DFT results

| Crystal | Case | Theory | Remark | net Bader charge of the oxygen atom in the ground state [e] | O Bader charge (core-hole state, incl. hole charge) [e] |
|---|---|---|---|---|---|
| clean a-InGaZnO4 slab | surface O atom (bonded to Ga, and to C of the adsorbate; 0.4 Å above the adsorbate-free surface's top heavy atom) beside intact adsorbed CO2, θ = 0.86 nm⁻² | r2SCAN on r2SCAN+rVV10 geometries | one small patch, and a learned potential made the glass; a bond of the surface opens | -1.22 | -0.69 |